Computed values

| Compound | Space group | Case | Functional | Remark | Result |
|---|---|---|---|---|---|
| C1 Hf2 N1 | C2/m | - | BLYP | - | theoretical band gap 0.00 eV |
| Ti4MoC2N3 | R3m | - | DFT (PBEsol) | - | formation enthalpy -1.24 eV per atom |
| Co3 Rh1 Ti4 | P4/mmm | - | MACE-MPA-0 (machine-learned potential) | - | V/N 13.7 Å^3/atom |
| Nb1 O10 Ta3 | Cm | under an applied pressure of 4 GPa | vdW-DF | doubtful | harmonic mean of the directional hole effective masses 2.127 m0 |
| C9H7Bi3 | P-1 | - | r²SCAN+D3(BJ) | - | near-Fermi-level density of states (DOS, window half-width ≈ 0.4 eV) 0.130 states/eV per atom |
| Co1 Mg1 Ti2 | F-43m | - | PET-OMat-S (machine-learned potential) | - | longitudinal wave velocity of the polycrystalline aggregate 5.299 km s⁻¹; speed of sound (shear waves, polycrystal) 2.290 km s⁻¹; elastic Debye temperature θ_D 310.1 K |
| Cr1 Mo2 N1 | P63/mmc | - | r2SCAN meta-GGA | - | near-Fermi-level density of states (DOS, window half-width ≈ 0.2 eV) 0.592 states/eV per atom; spin polarization near E_F 50.25 %; maximum spin magnetic moment on a single atom 3.105 Bohr magnetons |
| Ag1 C2 Cs1 | P42/mmc | - | DFT (PBEsol) | - | V/N 29.1 Å^3/atom |
| MnCo3Pd | Imm2 | - | v2-sregTM | - | magnetization M 1.31 μB/atom |
| Mn1 Pd8 | I4/mmm | - | HSE06 hybrid DFT | - | formation enthalpy -0.30 eV per atom |
| gamma-Si3N4 | - | uniaxial strain ∥ [110]: -1.6% | GFN1-xTB (tight binding) | - | harmonic mean of the directional hole effective masses 0.958 m0; strain energy 3.387 meV atom⁻¹; tension-positive uniaxial stress -7.582 GPa |
| InBi | P4/nmm | -3.6% biaxial strain in the (100) plane | r²SCAN+D3(BJ) | doubtful | average electron speed at the Fermi level 6.167 10⁵ m/s |
| hexagonal HgO | - | uniaxial strain ∥ [11-20]: -1% | r²SCAN+D3(BJ) | - | average electron effective mass 2.16 m0 |
| Au1 Ge1 Rh2 | Fm-3m | - | HSE06 hybrid DFT | doubtful: the cell is unstable against strain in DFT | elastic stiffness constant C11 269.8 GPa; elastic stiffness constant C12 187.1 GPa; elastic stiffness constant C44 -66.22 GPa |
| C14H10N4Se4 | P-1 | - | HSE06+D3(BJ) | doubtful: it includes the strain energy of another functional's geometry | formation enthalpy 0.18 eV per atom |
| Cs2 La1 O6 Ru1 | Fm-3m | - | PBEsol+DMFT | - | largest persistent d-electron local moment in the paramagnet 0.511 Bohr magnetons; max. instantaneous d moment 1.762 Bohr magnetons; quasiparticle mass enhancement 1.262 |
| Ba2 O9 Sr1 Ti1 Zr2 | P-3m1 | at the lattice parameters of Ba2SrZr2PbO9 | r2SCAN meta-GGA | - | average electron effective mass 0.76 m0 |
| Hg1 Li1 Na1 Te2 | I-4m2 | - | DFT (PBEsol) | - | V/N 28.2 Å^3/atom |
| C4H10 | P21/c | biaxially strained by -3.6% in the (001) plane | HSE06+D3 | - | theoretical minimum direct band gap 8.508 eV |
| cubic Heusler Mn3Ge | Fm-3m | - | DFT (PBEsol) | doubtful | formation enthalpy -0.17 eV per atom |
| P1 S2 Y3 | C2/m | C2/m site ordering | MS2 | doubtful: it includes the strain energy of another functional's geometry | energy relative to the Immm ordering 0.933 meV atom⁻¹ |
| Mo4Te7Se | Cm | - | r²SCAN+rVV10 | - | average Mo-site bond length (6 nearest neighbors) 2.700 Å |
| C1 Si1 Ti1 V1 | P-3m1 | uniaxial strain ∥ [0001]: -2.4% | DFT-LDA | - | near-Fermi-level density of states (DOS, window half-width ≈ 0.2 eV) 0.449 states/eV per atom |
| C28H22O2S4 | P21/c | at 2 GPa | r²SCAN+D3(BJ) | without LO-TO splitting | highest phonon wavenumber at q = 0 (without LO–TO splitting) 3256 cm^-1 |